We ran the study of adsorption in HSE06 (starting from r²SCAN's structures) on a (001)-oriented W3Al2Si4 surface (C2) and found that its Ead of H using HSE06 is -0.68 eV, its Ead of N using HSE06 is -1.37 eV and its E_ads(H) − E_ads(N) (HSE06) is 0.70 eV. When a (010)-oriented CaCu3Al2 surface (Cmmm) is calculated with the study of adsorption in HSE06 (starting from r²SCAN's structures), the Ead of H using HSE06 is -0.75 eV, the Ead of N using HSE06 is -0.86 eV and the E_ads(H) − E_ads(N) (HSE06) is 0.12 eV.